Computed values

Formula	Symmetry	Theory	Result
Sr₂PdAl₂Ga	P6̄m2	DFT (PBEsol)	calculated energy gap 0.0 eV
SnHgSe₂	R3m	DFT (PBEsol)	G_VRH 10.64 GPa; Hill Young's modulus EH 30.10 GPa; C11 81.67 GPa; C12 40.30 GPa; C13 44.76 GPa; C33 112.0 GPa